Relaxed structures from a DFT study of As on Ga's site at the As core of the Frank partial of vacancy type in GaAs (F-43m)

They can include metastable forms and reference structures, such as a clean host or a free molecule. Learned potentials proposed many of the starting structures, and made any amorphous part.

The defect in the dipole's cell (As309Ga307, charge -1, net moment 1 μB), relaxed in r2SCAN:
616
Lattice="21.3215 -21.2769 -1.8854 20.0624 21.2769 1.9412 0 0 16.0337" pbc="T T T"
Ga 10.261 -3.699 -0.053
Ga 26.396 -11.088 0.025
As 31.086 -10.909 0.03
As 26.338 -8.611 0.04
Ga 28.556 -7.572 0.019
Ga 7.858 -6.683 0.041
As 21.718 -5.315 0.05
As 28.51 -5.166 0.033
As 14.848 -4.972 0.047
Ga 24.022 -4.553 0.044
As 7.894 -4.224 0.029
Ga 30.55 -3.838 0.048
Ga 3.337 -3.014 0.023
As 24.095 -2.114 0.037
Ga 29.524 -1.667 0.041
Ga 26.352 -1.213 0.023
As 3.462 -0.545 0.027
As 19.113 -18.332 0.094
Ga 21.504 -17.583 0.095
As 21.618 -15.121 0.073
Ga 23.993 -14.365 0.059
Ga 16.965 -14.1 0.078
As 24.044 -11.894 0.054
As 17.028 -11.636 0.07
Ga 19.381 -10.954 0.066
Ga 12.441 -10.42 0.077
As 19.402 -8.501 0.06
As 12.456 -7.969 0.084
Ga 21.731 -7.765 0.055
Ga 14.825 -7.405 0.052
As 33.123 -7.254 0.054
Ga 35.33 -6.154 0.066
Ga 17.192 -4.336 0.055
As 35.302 -3.655 0.06
Ga 37.659 -2.811 0.061
As 17.235 -1.912 0.067
Ga 19.551 -1.173 0.055
Ga 12.647 -0.806 0.051
As 37.719 -0.324 0.051
As 12.674 1.519 0.784
As 9.405 7.953 1.93
Ga 27.54 -14.425 1.977
As 27.59 -11.858 2.022
Ga 29.752 -10.534 2.03
Ga 25.194 -7.788 2.044
As 25.166 -5.328 2.046
Ga 27.411 -4.361 2.039
As 4.483 -3.881 2.035
Ga 6.868 -3.235 2.046
As 27.712 -1.928 2.039
Ga 22.987 -1.254 2.045
Ga 16.066 -1.074 2.048
As 7.113 -0.75 2.048
As 34.068 -0.271 2.045
Ga 4.741 0.215 2.019
Ga 31.87 1.013 2.032
As 22.968 1.175 2.037
As 16.216 1.327 2.047
Ga 25.275 1.957 2.03
Ga 18.491 2.107 2.035
As 4.886 2.677 2.001
Ga 7.26 3.419 2.017
As 32.156 3.491 2.022
Ga 34.544 4.042 2.025
As 25.279 4.362 2.02
As 18.47 4.535 2.011
Ga 27.629 4.923 2.018
Ga 13.798 5.293 2.031
Ga 20.773 5.302 2.01
As 7.466 5.865 1.984
As 34.665 6.525 2.013
As 27.719 7.354 2.005
As 14.046 7.712 1.969
As 20.822 7.739 1.993
Ga 30.101 7.854 2.008
Ga 23.14 8.468 1.997
Ga 16.293 8.602 1.989
As 30.132 10.307 1.999
As 23.182 10.908 1.985
As 16.322 11.052 1.97
Ga 11.868 11.6 1.951
Ga 25.522 11.578 1.989
Ga 18.619 11.868 1.976
As 25.555 14.019 1.978
As 18.64 14.325 1.964
Ga 20.974 15.087 1.97
As 21.031 17.543 1.959
As 22.674 -18.421 2.108
Ga 17.947 -17.48 2.097
As 25.152 -15.181 2.069
As 18.085 -15.005 2.082
Ga 20.455 -14.28 2.078
As 20.523 -11.816 2.068
As 13.566 -11.342 2.071
Ga 22.875 -11.064 2.056
Ga 15.922 -10.723 2.074
As 22.876 -8.599 2.056
As 15.94 -8.272 2.07
As 29.777 -8.069 2.052
As 8.962 -7.595 2.054
Ga 18.29 -7.628 2.065
Ga 11.312 -6.994 2.059
Ga 31.903 -6.696 2.07
As 18.3 -5.188 2.062
As 11.322 -4.514 2.057
Ga 20.617 -4.46 2.056
Ga 13.732 -4.156 2.064
As 31.883 -4.192 2.061
Ga 34.06 -2.886 2.061
As 20.678 -2.02 2.051
As 13.699 -1.76 2.069
Ga 38.956 0.469 2.056
As 11.367 4.778 2.051
As 12.645 1.574 3.29
As 10.764 7.057 3.769
Ga 12.798 8.407 3.921
As 19.966 20.873 3.95
Ga 26.37 -11.084 4.027
As 12.46 -7.953 4.04
Ga 3.339 -2.998 4.039
As 17.227 -1.897 4.043
Ga 29.519 -1.665 4.026
Ga 19.544 -1.164 4.04
As 3.472 -0.525 4.022
Ga 1.152 0.385 4.001
As 30.53 0.522 4.041
Ga 35.362 0.539 4.042
As 26.379 1.161 4.046
Ga 21.832 2.017 4.037
Ga 14.975 2.162 3.952
As 8.512 2.569 4.024
As 35.623 3.065 4.034
Ga 10.932 3.363 4.029
Ga 3.746 3.619 3.987
As 28.724 4.123 4.042
As 21.875 4.452 4.021
Ga 31.116 4.483 4.039
As 15.056 4.557 3.989
Ga 24.188 5.19 4.036
Ga 17.343 5.363 4.007
As 31.216 6.937 4.018
Ga 33.584 7.478 4.021
As 24.256 7.617 4.001
As 17.42 7.795 3.993
Ga 26.6 8.262 3.988
Ga 19.718 8.584 4.003
As 26.643 10.692 3.987
As 12.948 10.835 3.97
As 19.751 11.031 3.985
Ga 29.019 11.227 4
Ga 15.177 11.834 3.982
Ga 22.074 11.781 3.989
As 22.115 14.234 3.977
As 15.172 14.307 3.96
Ga 24.466 14.933 3.986
Ga 17.484 15.153 3.968
As 17.51 17.62 3.955
Ga 19.874 18.399 3.961
As 19.11 -18.336 4.106
Ga 21.499 -17.584 4.11
As 21.607 -15.122 4.089
Ga 23.975 -14.361 4.073
Ga 16.968 -14.105 4.086
As 24.029 -11.892 4.063
As 17.033 -11.641 4.076
Ga 19.388 -10.956 4.076
Ga 12.449 -10.406 4.059
As 26.329 -8.607 4.051
As 19.406 -8.503 4.069
Ga 21.736 -7.769 4.063
Ga 28.534 -7.544 4.06
Ga 14.827 -7.386 4.082
As 33.081 -7.381 4.073
Ga 7.863 -6.668 4.062
Ga 35.288 -6.217 4.074
As 21.722 -5.319 4.06
As 28.497 -5.146 4.056
As 14.843 -4.949 4.09
Ga 24.027 -4.561 4.055
Ga 17.189 -4.322 4.063
As 7.901 -4.203 4.066
Ga 30.546 -3.834 4.066
As 35.283 -3.696 4.062
Ga 37.642 -2.83 4.07
As 24.094 -2.12 4.054
Ga 26.351 -1.219 4.052
Ga 12.667 -0.743 4.074
As 37.71 -0.336 4.057
Ga 8.229 0.085 4.141
As 19.527 1.269 4.068
Ga 10.266 -3.664 4.16
As 10.336 -1.242 4.791
Ga 28.598 1.834 4.8
Ga 9.515 7.567 5.796
As 7.38 6.17 5.927
As 13.949 7.589 5.924
As 9.574 10.068 5.931
As 4.469 -3.878 6.044
Ga 4.662 0.325 6.025
Ga 31.928 0.89 6.042
As 22.919 1.166 6.04
Ga 25.198 1.92 6.036
Ga 18.341 2.125 6.048
As 4.952 2.807 5.995
As 32.154 3.425 6.031
Ga 7.38 3.61 5.998
Ga 34.53 4.033 6.037
As 25.313 4.347 6.024
As 18.448 4.55 6.031
Ga 13.838 5.137 6.011
Ga 27.65 5.06 6.023
Ga 20.76 5.292 6.024
As 34.666 6.516 6.028
As 27.705 7.454 6.012
As 20.841 7.732 6.002
Ga 30.105 7.874 6.016
Ga 16.218 8.538 5.979
Ga 23.154 8.473 6.006
As 30.142 10.323 6.007
As 23.19 10.912 5.994
As 16.304 11.004 5.983
Ga 11.701 11.409 5.957
Ga 25.535 11.565 5.999
Ga 18.605 11.848 5.989
As 25.566 14.014 5.992
As 18.633 14.311 5.974
Ga 20.97 15.084 5.978
As 21.033 17.543 5.968
As 22.694 -18.411 6.116
Ga 17.945 -17.479 6.106
As 25.155 -15.16 6.092
As 18.087 -15.003 6.095
Ga 20.458 -14.279 6.097
Ga 27.514 -14.325 6.061
As 20.528 -11.815 6.083
As 27.531 -11.808 6.071
As 13.557 -11.32 6.076
Ga 22.881 -11.063 6.078
Ga 15.923 -10.736 6.08
Ga 29.715 -10.566 6.055
As 22.877 -8.599 6.072
As 15.944 -8.292 6.074
As 29.777 -8.098 6.061
Ga 25.195 -7.794 6.067
As 8.984 -7.598 6.06
Ga 18.289 -7.629 6.072
Ga 11.367 -7.108 6.07
Ga 31.898 -6.715 6.075
As 25.167 -5.332 6.062
As 18.294 -5.189 6.067
As 11.41 -4.68 6.068
Ga 20.611 -4.464 6.062
Ga 27.41 -4.358 6.068
As 31.885 -4.205 6.069
Ga 13.735 -3.997 6.076
Ga 6.832 -3.192 6.06
Ga 34.072 -2.913 6.068
As 20.645 -2.025 6.056
As 27.727 -1.926 6.058
As 13.828 -1.541 6.09
Ga 22.959 -1.264 6.052
Ga 16.177 -1.01 6.056
As 6.912 -0.667 6.077
As 34.126 -0.307 6.054
Ga 38.958 0.462 6.064
As 15.998 1.395 6.071
As 12.027 3.503 6.223
As 10.369 -1.205 7.319
Ga 28.597 1.835 7.272
As 10.668 6.948 7.82
Ga 8.324 0.202 7.942
Ga 12.814 8.252 7.942
As 7.917 -4.199 8.039
Ga 10.275 -3.633 7.967
Ga 3.352 -2.97 8.043
Ga 26.344 -1.21 8.042
Ga 1.159 0.395 8.034
As 30.526 0.522 8.04
As 26.377 1.169 8.031
As 19.529 1.269 8.026
Ga 21.833 2.018 8.042
As 8.583 2.81 8.017
As 35.623 3.061 8.042
Ga 3.773 3.641 8.001
As 28.723 4.129 8.01
Ga 10.693 4.429 8.049
As 21.877 4.452 8.03
Ga 31.117 4.484 8.018
Ga 24.189 5.19 8.011
As 31.216 6.938 8.018
Ga 33.581 7.493 8.025
As 24.257 7.617 8.015
As 17.418 7.795 7.982
Ga 26.602 8.261 8.035
Ga 19.718 8.584 7.993
As 12.885 10.717 7.953
As 26.645 10.691 8.013
As 19.757 11.031 7.991
Ga 29.019 11.227 8.01
Ga 15.121 11.786 7.97
Ga 22.079 11.783 7.996
As 22.115 14.236 7.985
As 15.149 14.273 7.965
Ga 24.465 14.934 7.99
Ga 17.468 15.138 7.972
As 17.504 17.61 7.962
Ga 19.875 18.4 7.97
As 19.985 20.877 7.961
As 19.116 -18.333 8.111
Ga 21.509 -17.578 8.116
As 21.624 -15.117 8.106
Ga 23.999 -14.354 8.114
Ga 16.967 -14.1 8.097
As 24.03 -11.888 8.098
As 17.035 -11.637 8.087
Ga 26.368 -11.076 8.111
Ga 19.389 -10.954 8.087
Ga 12.444 -10.415 8.091
As 26.331 -8.605 8.083
As 19.406 -8.501 8.078
As 12.459 -7.961 8.098
Ga 21.735 -7.767 8.076
Ga 28.553 -7.576 8.086
Ga 14.825 -7.39 8.065
As 33.079 -7.407 8.071
Ga 7.872 -6.665 8.055
Ga 35.281 -6.231 8.082
As 21.718 -5.317 8.067
As 28.507 -5.17 8.071
As 14.845 -4.952 8.054
Ga 24.023 -4.56 8.065
Ga 17.189 -4.316 8.068
Ga 30.546 -3.839 8.072
As 35.282 -3.706 8.076
Ga 37.639 -2.836 8.078
As 24.09 -2.118 8.054
As 17.22 -1.891 8.08
Ga 29.521 -1.668 8.06
Ga 19.539 -1.164 8.069
Ga 12.681 -0.59 8.076
As 3.492 -0.486 8.053
As 37.708 -0.34 8.07
Ga 35.361 0.535 8.066
As 15.058 4.555 8.062
Ga 17.342 5.365 8.053
Ga 14.91 2.151 8.182
As 12.556 1.748 8.839
Ga 9.465 7.598 9.821
As 4.503 -3.861 10.042
Ga 6.888 -3.199 10.036
As 7.164 -0.693 10.011
Ga 4.809 0.296 10.03
Ga 31.87 1.012 10.048
As 22.965 1.178 10.047
Ga 25.272 1.96 10.045
As 4.967 2.795 10.02
As 32.156 3.49 10.038
Ga 7.372 3.578 10.01
Ga 34.543 4.042 10.041
As 25.277 4.365 10.034
Ga 27.628 4.924 10.033
Ga 20.778 5.305 10.038
As 7.384 6.155 9.966
As 34.667 6.525 10.03
As 27.721 7.354 10.022
As 14.057 7.702 9.96
As 20.824 7.742 10.011
Ga 30.104 7.854 10.024
Ga 23.143 8.473 10.015
Ga 16.31 8.607 9.982
As 9.551 10.067 9.959
As 30.137 10.307 10.014
As 23.193 10.914 10.002
As 16.314 11.049 9.977
Ga 11.704 11.374 9.956
Ga 25.533 11.586 10.006
Ga 18.618 11.873 9.986
As 25.57 14.03 9.994
As 18.644 14.329 9.978
Ga 20.982 15.1 9.985
As 21.045 17.559 9.977
As 22.695 -18.413 10.122
Ga 17.946 -17.48 10.111
As 25.2 -15.171 10.123
As 18.086 -15.005 10.101
Ga 20.457 -14.28 10.107
Ga 27.588 -14.349 10.128
As 20.523 -11.815 10.096
As 27.595 -11.83 10.12
As 13.567 -11.342 10.083
Ga 22.874 -11.061 10.103
Ga 15.922 -10.722 10.086
As 22.874 -8.598 10.084
As 15.94 -8.27 10.078
As 29.802 -8.146 10.081
Ga 25.192 -7.791 10.09
As 8.968 -7.594 10.064
Ga 18.288 -7.624 10.079
Ga 11.316 -6.986 10.07
Ga 31.898 -6.73 10.076
As 25.163 -5.329 10.073
As 18.297 -5.183 10.072
As 11.326 -4.503 10.066
Ga 20.614 -4.457 10.07
Ga 27.404 -4.352 10.065
As 31.89 -4.219 10.066
Ga 13.731 -4.121 10.063
Ga 34.057 -2.899 10.071
As 20.673 -2.016 10.063
As 27.705 -1.921 10.056
As 13.689 -1.723 10.055
Ga 22.982 -1.252 10.059
Ga 16.06 -1.054 10.076
As 34.065 -0.278 10.06
Ga 38.953 0.467 10.068
As 16.218 1.345 10.065
Ga 18.492 2.109 10.055
As 18.477 4.539 10.051
Ga 13.95 5.303 10.092
Ga 29.835 -10.635 10.196
As 11.534 4.798 10.454
As 12.728 1.49 11.376
As 10.833 6.886 11.703
As 12.461 -7.959 12.05
Ga 3.348 -2.989 12.036
Ga 29.522 -1.667 12.027
As 3.486 -0.51 11.999
Ga 1.162 0.393 12.008
Ga 15.014 2.157 12.002
As 8.535 2.531 12.019
As 35.622 3.065 12.049
Ga 3.775 3.628 12.024
As 21.884 4.452 12.043
As 31.216 6.937 12.034
Ga 33.584 7.478 12.036
As 24.257 7.618 12.019
As 17.405 7.799 12.011
Ga 12.864 8.342 11.954
Ga 26.602 8.263 12.004
Ga 19.711 8.586 12.016
As 26.647 10.693 12.003
As 12.895 10.783 11.978
As 19.755 11.035 11.993
Ga 29.023 11.228 12.014
Ga 15.136 11.803 11.977
Ga 22.079 11.787 12
As 22.124 14.243 11.99
As 15.16 14.282 11.972
Ga 24.477 14.946 11.997
Ga 17.474 15.143 11.979
As 17.506 17.612 11.97
Ga 19.872 18.401 11.975
As 19.966 20.877 11.964
As 19.114 -18.332 12.117
Ga 21.505 -17.585 12.123
As 21.622 -15.123 12.11
Ga 23.999 -14.366 12.121
Ga 16.962 -14.104 12.101
As 24.04 -11.896 12.107
As 17.027 -11.64 12.091
Ga 26.392 -11.104 12.129
Ga 19.38 -10.954 12.095
Ga 12.449 -10.41 12.071
As 26.34 -8.619 12.09
As 19.401 -8.501 12.084
Ga 21.729 -7.765 12.084
Ga 28.55 -7.557 12.066
Ga 14.826 -7.389 12.088
As 33.101 -7.365 12.075
Ga 7.86 -6.678 12.067
Ga 35.298 -6.208 12.086
As 21.717 -5.315 12.075
As 28.502 -5.156 12.065
As 14.844 -4.953 12.084
Ga 24.02 -4.553 12.073
Ga 17.19 -4.326 12.077
As 7.897 -4.213 12.059
Ga 30.548 -3.837 12.064
As 35.289 -3.689 12.074
Ga 37.646 -2.825 12.084
As 24.091 -2.114 12.068
As 17.229 -1.902 12.057
Ga 19.546 -1.167 12.058
Ga 26.348 -1.213 12.068
Ga 12.666 -0.809 12.109
As 37.711 -0.332 12.071
Ga 8.225 0.046 12.138
As 30.53 0.521 12.056
Ga 35.362 0.539 12.054
As 26.378 1.166 12.06
As 19.538 1.266 12.082
Ga 21.84 2.018 12.054
Ga 10.996 3.072 12.109
As 28.725 4.123 12.057
Ga 31.116 4.483 12.054
As 15.066 4.553 12.1
Ga 24.195 5.191 12.054
Ga 17.358 5.366 12.058
Ga 10.263 -3.693 12.172
As 10.33 -1.28 12.813
Ga 28.598 1.834 12.815
As 9.819 9.819 13.946
Ga 29.879 -10.621 13.96
As 29.807 -8.128 14.049
As 4.45 -3.903 14.048
As 6.878 -0.746 14.048
Ga 4.631 0.264 14.041
As 4.939 2.727 14.024
Ga 7.366 3.432 14.038
As 32.153 3.426 14.047
As 25.319 4.347 14.042
Ga 27.654 5.06 14.04
Ga 20.775 5.293 14.048
As 7.446 5.929 13.997
Ga 9.927 6.305 14.021
As 34.662 6.516 14.043
As 27.706 7.454 14.029
As 13.95 7.657 14.013
As 20.833 7.733 14.018
Ga 30.105 7.874 14.032
Ga 23.149 8.472 14.021
Ga 16.232 8.568 14.009
As 30.142 10.323 14.023
As 23.186 10.91 14.008
As 16.307 11.027 13.983
Ga 11.658 11.435 13.972
Ga 25.532 11.561 14.012
Ga 18.609 11.857 13.992
As 25.562 14.009 14.003
As 18.638 14.319 13.985
Ga 20.975 15.09 13.989
As 21.041 17.55 13.978
As 22.686 -18.423 14.128
Ga 17.946 -17.48 14.12
As 25.211 -15.192 14.106
As 18.082 -15.003 14.108
Ga 20.452 -14.28 14.107
As 27.656 -11.89 14.098
As 20.519 -11.815 14.098
As 13.553 -11.321 14.093
Ga 22.869 -11.06 14.097
Ga 15.918 -10.736 14.095
As 22.874 -8.595 14.086
As 15.939 -8.292 14.086
Ga 25.192 -7.782 14.079
As 8.975 -7.604 14.074
Ga 18.285 -7.632 14.088
Ga 11.363 -7.134 14.082
Ga 31.899 -6.701 14.064
As 25.165 -5.322 14.075
As 18.293 -5.194 14.081
As 11.41 -4.713 14.078
Ga 20.609 -4.465 14.079
Ga 27.41 -4.353 14.069
As 31.885 -4.19 14.072
Ga 13.743 -4.054 14.088
Ga 6.814 -3.249 14.058
Ga 34.075 -2.903 14.077
As 20.649 -2.027 14.072
As 27.732 -1.924 14.064
As 13.845 -1.61 14.099
Ga 22.963 -1.262 14.069
Ga 16.189 -1.042 14.082
As 34.128 -0.301 14.068
Ga 38.965 0.468 14.074
Ga 31.929 0.891 14.057
As 22.924 1.167 14.058
As 16.037 1.366 14.09
Ga 25.202 1.921 14.054
Ga 18.375 2.118 14.069
Ga 34.529 4.033 14.052
As 18.466 4.544 14.063
Ga 13.801 5.226 14.079
Ga 27.637 -14.463 14.18
As 11.474 4.285 14.151
As 10.322 -1.286 15.337
Ga 28.598 1.836 15.288
Ga 8.209 0.023 15.974
Ga 1.152 0.383 16.048
As 26.38 1.166 16.049
Ga 3.767 3.606 16.024
As 28.725 4.129 16.028
As 21.889 4.449 16.049
Ga 31.117 4.485 16.035
Ga 24.198 5.189 16.03
As 31.214 6.939 16.035
Ga 33.578 7.492 16.041
As 24.255 7.616 16.03
As 17.405 7.796 16.012
Ga 26.599 8.259 16.05
Ga 12.834 8.442 16.03
Ga 19.709 8.578 16.013
As 26.638 10.688 16.029
As 12.951 10.868 15.96
As 19.744 11.026 16.003
Ga 29.012 11.223 16.026
Ga 15.181 11.843 15.988
Ga 22.067 11.774 16.01
As 22.103 14.225 15.999
As 15.178 14.318 15.982
Ga 24.451 14.915 16
Ga 17.49 15.161 15.987
As 17.516 17.628 15.977
Ga 19.884 18.406 15.981
As 19.991 20.88 15.968
As 30.528 0.523 16.056
Ga 35.365 0.538 16.081
As 19.542 1.26 16.05
Ga 21.843 2.015 16.063
As 8.499 2.492 16.071
As 35.623 3.063 16.057
As 15.01 4.561 16.079
Ga 17.317 5.364 16.054
Ga 14.989 2.166 16.173
As 10.862 7.003 16.226
Ga 10.92 3.204 16.26
